We ran HSE06 on a vanadium dopant on a Zr site in baddeleyite (ZrO2) (net magnetization 1 μB (q = +2), 0 μB (q = +1)) (remark: the same atoms are lower as another defect; the host also self-traps holes; such barriers missed their lab check, and real ones can be far lower) and found that its classical hole capture barrier at charge +1 from the configuration coordinate diagram is 0.11 eV.
We ran r2SCAN on an O atom (bonded to 4 In; 3.54 Å from the defect) at interstitial H (charge -1; as a hydroxyl; nearest metals In at 2.6 Å, In at 2.6 Å, In at 2.9 Å, In at 3.2 Å and In at 3.5 Å) in indium gallium oxide (amorphous, 3 In per 1 Ga) (remark: such values missed their lab check; a learned potential made the glass; metals trap two of the electrons, and in HSE06 such forms are almost never as stable as charge +1) and found that its ¹⁷O quadrupole coupling C_Q (eQV_zz/h) is -1.63 MHz and its EFG tensor asymmetry is 0.43.
When the reaction Ir(EtCp)(cod)* + O* → Ir(cyclo[CCH2CH2CHCHCH2CH2CH])(EtCp)* + OH* on Ir(211) precovered with 7.7 O per nm² (1.82 nm² cell, cod: 1,5-cyclooctadiene) is calculated with harmonic transition-state theory on rev-vdW-DF2 (remark: this method missed its lab check on clean surfaces' barriers; may be too fast, as any rise to the separated fragments isn't counted), the log10 of the forward rate constant in site⁻¹ s⁻¹ at 200 °C and unit coverages is -1.1, the log10 of the forward rate constant in site⁻¹ s⁻¹ at 300 °C and unit coverages is 1.4 and the log10 of the forward rate constant in site⁻¹ s⁻¹ at 400 °C and unit coverages is 3.2.
We ran optB88-vdW//rev-vdW-DF2 on CH3C(CH3)NH adsorbed on the Hf/N-terminated HfN(100) surface (remark: the same calculation in rev-vdW-DF2 missed its lab check on binding energies) and found that its harmonic free energy of adsorption at 10 Pa and 200 °C is -0.67 eV, its harmonic free energy of adsorption at 10 Pa and 300 °C is -0.39 eV and its harmonic free energy of adsorption at 10 Pa and 400 °C is -0.12 eV.